| crystal | system | functional | lowest Wiberg bond order from Sn to the ligand's phenolic O | highest Wiberg bond order from Sn to the ligand's phenolic O | Sn–OH2 Wiberg bond index |
|---|---|---|---|---|---|
| [Sn(C6H4O2)2(H2O)2]⁰(aq) | distorted octahedral, singlet, ligand bound by 4 phenolic O; ligand, in any protonation state: catecholate | ωB97M-V/SMD//B3LYP-D4 with no outer waters | 0.53 | 0.56 | 0.31 |